Simulation summary

CoSi2(111) without adsorbates, its outer trilayer consisting of one Co plane between two Si planes, N atom (bonded to 2 Si and 2 Co of the surface) of reacted NF3 (split into N (on Co and Si) and 3 × F (on Si)), coverage 0.91 per nm²
functional: r²SCAN+rVV10
remark: other products may be lower
shortest bond length N-Si (to the surface): 1.70 Å
longest bond length N-Si (to the surface): 1.78 Å
shortest bond length N-Co (to the surface): 1.91 Å
longest bond length N-Co (to the surface): 1.92 Å
height above the adsorbate-free surface's top heavy atom: 0.1 Å

single Hf atom adsorbed on a suspended 2H-WSe2 monolayer
functional: rev-vdW-DF2
remark: the same atoms are lower as another defect; not checked against measurements
formation energy when neutral (from hcp Hf): 4.85 eV

reaction Cu(CH3CH(CH2)CH3)* + H* → Cu* + CH3CH(CH3)CH3* on Al-terminated θ-CuAl2(001)
functional: optB88-vdW//rev-vdW-DF2
remark: the same calculation in rev-vdW-DF2 missed its lab check; a lower minimum lies just before the saddle
activation barrier from the separately adsorbed reactants: 0.80 eV

reaction Al(CH3CH(CH2)CH3)2(Cp)* → Al(CH3CH(CH2)CH3)(Cp)* + CH3CH(CH2)CH3* on Al-terminated γ-TiAl(110)
functional: rev-vdW-DF2
remark: this method missed its lab check; the saddle has no imaginary mode on a rigid slab
activation barrier from the adsorbed reactant: 0.02 eV
energy of the transition state relative to the gas-phase reactant: -0.87 eV

amorphous mixed oxide of indium, gallium and zinc in the atomic proportions 3:1:2, Ga atom (bonded to 5 O; 3.77 Å from the defect) at interstitial H (charge +1; as a hydroxyl; nearest metals Ga at 2.7 Å, In at 2.8 Å, In at 2.8 Å, In at 2.8 Å and Zn at 2.9 Å)
functional: HSE06 on r²SCAN geometries
remark: such values missed their lab check; a learned potential made the glass; includes a lasting rearrangement of the glass; the sign means little, as η is near 1
quadrupole coupling C_Q of ⁷¹Ga: 17.2 MHz

bare W(110), surface W atom (bonded to 10 W, and to Al of the adsorbate; level with the adsorbate-free surface's top heavy atom; one of 2 alike) beside reacted AlMe2Cl (split into C2H6Al (on W) and Cl (on W)), coverage 0.88 per nm²
functional: r²SCAN on r²SCAN+rVV10 geometries
remark: other products may be lower
Bader charge of W (ground state): -0.39 e
Bader charge of W (with the core hole, counting its charge): -1.01 e
range of the initial-state W 4f7/2 shifts over the like atoms (highest less lowest): 0.17 eV

amorphous mixed oxide of indium, gallium and zinc in the atomic proportions 1:1:4, O atom (neighbours Zn at 1.92 Å (which has 3 O), Zn at 1.98 Å (4 O), Zn at 2.02 Å (4 O), In at 2.20 Å (6 O); 3.52 Å from the defect) at an O vacancy (charge +1; the missing O was bonded to 4 Zn; nearest metals Zn at 2.0 Å, Zn at 2.1 Å, Zn at 2.2 Å, Zn at 3.2 Å and Zn at 3.3 Å)
functional: r2SCAN
remark: a learned potential made the glass; this form is never the stable one in HSE06
net s spin on the atom (in its PAW sphere): 0.003 electrons
net p spin on the atom (in its PAW sphere): 0.027 electrons

adsorbed SiH2Cl on the Ni/Si-terminated (111) surface of NiSi at a cyclopentadienyl precoverage of 1.9 nm⁻², 1.54 nm² cell
functional: rev-vdW-DF2
remark: this method missed its lab check on clean surfaces
formation energy (against SiH4(g), HCl(g) and H2(g)): -1.83 eV

a free-standing (112) film of 7 cation layers cut from tetragonal (P42/nmc) HfO2, indexed on a 3.6 × 3.6 × 5.2 Å cell, bare
functional: HSE06 on r²SCAN+rVV10 geometries
remark: not checked against measurements; the film left that phase as it relaxed, and what it became depends on the search; the k-mesh can miss a band edge
ionisation energy (face with the higher vacuum level): 7.41 eV
ionisation energy (face with the lower vacuum level): 7.23 eV
electron affinity (face with the higher vacuum level): 2.04 eV
electron affinity (face with the lower vacuum level): 1.85 eV
calculated band gap (counting any surface states): 5.38 eV

vacant O site near the amorphous HfO2/monolayer WS2 interface, 4.2 Å into the amorphous HfO2 from interface 1, at a site bonded to 3 Hf
functional: HSE06+D3(BJ)
remark: one site in one model; one charge is only metastable; a lower structure may be missing; this method missed its lab check
transition level above valence band of amorphous HfO2 (+2/0): 3.58 eV
transition level below conduction band of amorphous HfO2 (+2/0): 1.98 eV

W/o-Hf0.5Zr0.5O2/W stack in short circuit ((001)-oriented Pca2_1 film, (110)-oriented metal), 8 cation planes thick, ordered alloy, bcc W strained to fit the film, abrupt single-domain model, polarization counted from cubic fluorite, with 1/2 H added for each outermost cation at its top interface, polarized away from the top interface
functional: PBEsol on r²SCAN+rVV10 geometries
remark: not checked against measurements
shift of the top interface's electron barrier from the stoichiometric interface's: 0.19 eV

bare Si(100)-p(2×2) surface with asymmetric dimers, one impact of a neutral 12 eV H atom, incident along the normal, aimed at a point 0.1 Å from the middle of the widest gap between the top atoms, on a line that passes 2.00 Å from Si 1.4 Å below the top and 0.10 Å from Si 2.7 Å below the top, slab at 0 K, at the moment of the greatest force on the projectile
functional: PBEsol on r²SCAN geometries
remark: not checked against measurements; one trajectory, not a mean
potential energy (relative to the slab at rest and the projectile far away): 11.02 eV